With vdW-DF2, we obtain for AuMe3(PMe3) adsorbed on bare Cu(111) (coverage 0.67 per nm², intact) (remark: the same calculation in r2SCAN+rVV10 missed its lab check) an adsorbate binding energy Eb (more negative = stronger binding) of -0.75 eV.

With r2SCAN+rVV10, we obtain for O₃ adsorbed on the α-quartz SiO₂ (0001) surface (9.7 geminal silanols nm⁻²) (molecularly adsorbed at 0.70 per nm²) (remark: this method missed its lab check) an adsorbate binding energy Eb (more negative = stronger binding) of -0.27 eV.

Calculations on ZrCl4 adsorbed on amorphous Al2O3 with 7.2 OH per nm² (coverage 0.90 per nm², intact) with RPA@PBEsol//r2SCAN+rVV10 (remark: not checked against measurements; one small patch, and a learned potential made the glass; the surface is metastable, as it has a lower form; a bond of the surface opens) yield an adsorbate binding energy Eb (more negative = stronger binding) of -2.27 eV.

Calculations on (1,5-cyclooctadiene)(ethylcyclopentadienyl)iridium adsorbed on Ir(111), with a quarter layer of O in fcc hollows (2×2) (coverage 0.98 per nm², intact) with r2SCAN+rVV10 (remark: not checked against measurements) yield an adsorbate binding energy Eb (more negative = stronger binding) of -1.82 eV.

With HSE06-D3//r2SCAN+rVV10, we obtain for BuPO3H2 adsorbed on Si(100)-(2×1), with one H on each dimer atom (molecularly adsorbed at 0.42 per nm²) (remark: not checked against measurements) an adsorbate binding energy Eb (more negative = stronger binding) of -0.80 eV.

With rev-vdW-DF2, we obtain for HF adsorbed on bare tetragonal W2N(001), of the β-Mo2N type (coverage 0.68 per nm², intact) (remark: the same calculation in r2SCAN+rVV10 missed its lab check; the surface is metastable, as it has a lower form; at best metastable, as a reacted form is lower in r2SCAN+rVV10) an adsorbate binding energy Eb (more negative = stronger binding) of -0.50 eV.

With rev-vdW-DF2, we obtain for adsorbed cyclo-CH₂CH₂CH₂CH₂CH₂ on hexagonal MoSi₂(101̄1) with Si termination (remark: this method missed its lab check) an adsorption energy ΔE_ads (exothermic negative) of -0.44 eV and a formation energy (reference species: CH₄(g), H₂(g)) of 3.02 eV.

With RPBE//rev-vdW-DF2, we obtain for the Al(CH₃CH(CH₂)CH₃)2(Me-amd) adsorbate on the (Al,Sc)-terminated Al₃Sc(111) slab (Me-amd: N,N'-dimethylacetamidinate) (remark: the same calculation in rev-vdW-DF2 missed its lab check) an adsorption energy ΔE_ads (exothermic negative) of 0.52 eV and an E_form using solid Al and CH₄, NH₃ and H₂ gases as references of 11.35 eV.

Calculations on SiH₄ on non-crystalline HfO₂ with 6.7 F per nm² (molecularly adsorbed at 0.84 per nm²) with HSE06-D3//r2SCAN+rVV10 (remark: not checked against measurements; one small patch, and a learned potential made the glass; the surface is metastable, as it has a lower form) yield an adsorbate binding energy Eb (more negative = stronger binding) of -0.57 eV.

With optB88-vdW//rev-vdW-DF2, we obtain for AlH3(N(CH3)3) adsorbed on Al-terminated RuAl(100) precovered with 22.3 Ru per nm² (supercell area of 1.07 nm²) (remark: the same calculation in rev-vdW-DF2 missed its lab check on clean surfaces; a bond is so stretched that an adsorbate may be little more than its pieces; the program warned about an electronic state; a pose with a barely broken bond is lower; an adsorbed state may be short-lived; it may split as it lands; the layer is metastable) an adsorption energy ΔE_ads (exothermic negative) of -5.48 eV and a change in adsorbate binding energy from the clean surface (positive = weakened, negative = strengthened) of -3.41 eV.

Calculations on atomic N adsorbed on TiN(111), with a full layer of O in the places of the next N, and H on one O in three (1.08 adsorbates per nm²) with r2SCAN+rVV10 (remark: not checked against measurements; an idealized termination; a bond of the surface opens) yield an adsorbate binding energy Eb (more negative = stronger binding) of -5.29 eV and an adsorption energy referenced to half a gas-phase N₂ molecule of -0.49 eV.

With rev-vdW-DF2//r2SCAN+rVV10, we obtain for Si(OEt)4 adsorbed on hydroxylated monoclinic ZrO2(-111), with 4.5 bridging OH per nm² (molecularly adsorbed at 0.75 per nm²) (remark: not checked against measurements; a bond of the surface opens) an adsorbate binding energy Eb (more negative = stronger binding) of -2.09 eV.

Calculations on SiH₂Cl₂ on Mo(110) precovered with 0.5 ML O in threefold hollow sites, (2×1) cell (molecularly adsorbed at 0.89 per nm²) with r2SCAN+rVV10 (remark: not checked against measurements; at best metastable, as a reacted form is lower in r2SCAN+rVV10) yield an adsorbate binding energy Eb (more negative = stronger binding) of -0.57 eV.

Calculations on CF₂CO adsorbed on the Ru(0001) surface with optB88-vdW//rev-vdW-DF2 (remark: the same calculation in rev-vdW-DF2 missed its lab check) yield an adsorption energy ΔE_ads (exothermic negative) of -3.22 eV and a formation energy relative to H₂O(g), CH₄(g), HF(g) and H₂(g) of 3.34 eV.

Calculations on atomic S adsorbed on Si0.5Ge0.5(100)-(2×1), with one H on each dimer atom (0.82 adsorbates per nm²) with ωB97M-V//r2SCAN+rVV10 (remark: not checked against measurements; one random arrangement of the alloy; a bond of the surface opens) yield an adsorbate binding energy Eb (more negative = stronger binding) of -4.22 eV.

Calculations on an acetic acid molecule adsorbed on the bare (110) surface of NiAl (molecularly adsorbed at 1.08 per nm²) with rev-vdW-DF2 (remark: the same calculation in r2SCAN+rVV10 missed its lab check; at best metastable, as a reacted form is lower in r2SCAN+rVV10) yield an adsorbate binding energy Eb (more negative = stronger binding) of -0.85 eV.